r2SCAN+rVV10 gives CaYb(CN2)I2 (space group No. 8) an electron effective mass m* (in-plane) of 0.64 m₀, an electron effective mass for density of states calculations of 1.1 m₀, a N_C (300 K) of 2.9e+19 cm⁻³, an energy separation to the next conduction band of 0.14 eV and a VB1–VB2 splitting of 0.00 eV.
r2SCAN+U+rVV10 predicts that MnBr3 (space group No. 2) has an electron effective mass m* (in-plane) of 2.3 m₀, an electron effective mass for density of states calculations of 6.7 m₀, a N_C (300 K) of 4.4e+20 cm⁻³, a CB1–CB2 separation within the CBM spin channel of 2.67 eV, a hole effective mass of 4.3 m₀ and a m_h* (∥ layers) of 3.6 m₀.
r2SCAN+rVV10 gives HoBiBr6 (space group No. 5) an electron effective mass m* (in-plane) of 2.5 m₀, an electron effective mass for density of states calculations of 6.4 m₀, a N_C (300 K) of 4.1e+20 cm⁻³, an energy separation to the next conduction band of 0.04 eV, a hole effective mass of 1.9 m₀ and a m_h* (∥ layers) of 1.8 m₀.
r2SCAN+rVV10 gives C22H16Cd3N30S6 (space group P-1) an electron effective mass m* (in-plane) of 11 m₀, an electron effective mass for density of states calculations of 8.8 m₀, a N_C (300 K) of 6.6e+20 cm⁻³, an energy separation to the next conduction band of 0.01 eV, a hole effective mass of 24 m₀ and a m_h* (∥ layers) of 25 m₀.
r2SCAN+rVV10 predicts that MoO3 (space group Pc) has an electron effective mass m* (in-plane) of 0.75 m₀, an electron effective mass for density of states calculations of 2.3 m₀, a N_C (300 K) of 8.6e+19 cm⁻³, an energy separation to the next conduction band of 0.63 eV, a hole effective mass of 2.8 m₀ and a m_h* (∥ layers) of 1.8 m₀.
r2SCAN+U+rVV10 predicts that MnSb2F12 (space group No. 2) has an electron effective mass m* (in-plane) of 0.76 m₀, an electron effective mass for density of states calculations of 0.75 m₀, a N_C (300 K) of 1.6e+19 cm⁻³, a CB1–CB2 separation within the CBM spin channel of 0.90 eV, a hole effective mass of 37 m₀ and a m_h* (∥ layers) of 25 m₀.
r2SCAN+rVV10 predicts that CuCrP2S6 (space group No. 14) has an electron effective mass m* (in-plane) of 5.5 m₀, an electron effective mass for density of states calculations of 5.9 m₀, a N_C (300 K) of 3.6e+20 cm⁻³, a CB1–CB2 separation within the CBM spin channel of 0.00 eV, a hole effective mass of 2.2 m₀ and a m_h* (∥ layers) of 1.5 m₀.
r2SCAN+rVV10 gives C10H24Mn2O14 (space group No. 2) an electron effective mass m* (in-plane) of 6.4 m₀, an electron effective mass for density of states calculations of 5.7 m₀, a N_C (300 K) of 3.5e+20 cm⁻³, a CB1–CB2 separation within the CBM spin channel of 0.15 eV, a hole density-of-states effective mass of 30 m₀ and an effective DOS N_v (T = 300 K) of 4.1e+21 cm⁻³.
r2SCAN+U+rVV10 gives Ti2VCl6 (space group No. 12) an electron effective mass m* (in-plane) of 13 m₀, an electron effective mass for density of states calculations of 9.3 m₀, a N_C (300 K) of 7.1e+20 cm⁻³, a CB1–CB2 separation within the CBM spin channel of 0.01 eV, a hole effective mass of 18 m₀ and a m_h* (∥ layers) of 13 m₀.
r2SCAN+rVV10 predicts that GaSe (space group No. 12) has an electron effective mass m* (in-plane) of 0.29 m₀, an electron effective mass for density of states calculations of 0.31 m₀, a N_C (300 K) of 4.3e+18 cm⁻³, an energy separation to the next conduction band of 0.52 eV, a hole effective mass of 0.33 m₀ and a m_h* (∥ layers) of 0.27 m₀. In the lab, GaSe (phase not stated) shows a hole mass of 0.5 m_e (density-of-states, approximate value, p-type, Hall constant).
r2SCAN+rVV10 predicts that MnH2C6O4S (space group C2/c) has an electron effective mass m* (in-plane) of 6.5 m₀, an electron effective mass for density of states calculations of 6.0 m₀, a N_C (300 K) of 3.7e+20 cm⁻³, a CB1–CB2 separation within the CBM spin channel of 0.01 eV, a hole effective mass of 39 m₀ and a m_h* (∥ layers) of 26 m₀.
r2SCAN+rVV10 predicts that HgV2O2F8 (space group No. 2) has an electron effective mass m* (in-plane) of 3.5 m₀, an electron effective mass for density of states calculations of 5.6 m₀, a N_C (300 K) of 3.3e+20 cm⁻³, an energy separation to the next conduction band of 0.13 eV, a hole effective mass of 5.5 m₀ and a m_h* (∥ layers) of 3.9 m₀.
r2SCAN+U+rVV10 gives AuTiF6 (space group P-1) an electron effective mass m* (in-plane) of 8.9 m₀, an electron effective mass for density of states calculations of 17 m₀, a N_C (300 K) of 1.8e+21 cm⁻³, a CB1–CB2 separation within the CBM spin channel of 1.52 eV, a hole effective mass of 29 m₀ and a m_h* (∥ layers) of 20 m₀.
r2SCAN+rVV10 predicts that CdBrF (space group No. 11) has an electron effective mass m* (in-plane) of 0.35 m₀, an electron effective mass for density of states calculations of 0.35 m₀, a N_C (300 K) of 5.3e+18 cm⁻³, an energy separation to the next conduction band of 2.28 eV, a hole effective mass of 1.2 m₀ and a m_h* (∥ layers) of 0.84 m₀.
r2SCAN+rVV10 gives C10H6N4O5Zn (space group No. 2) an electron effective mass m* (in-plane) of 21 m₀, an electron effective mass for density of states calculations of 12 m₀, a N_C (300 K) of 1.1e+21 cm⁻³, an energy separation to the next conduction band of 0.08 eV, a hole effective mass of 8.5 m₀ and a m_h* (∥ layers) of 7.5 m₀.
r2SCAN+rVV10 predicts that Ra(OH)2·H2O (space group No. 26) has an electron effective mass m* (in-plane) of 0.42 m₀, an electron effective mass for density of states calculations of 0.41 m₀, a N_C (300 K) of 6.6e+18 cm⁻³, an energy separation to the next conduction band of 1.56 eV, a hole effective mass of 1.8 m₀ and a m_h* (∥ layers) of 1.4 m₀.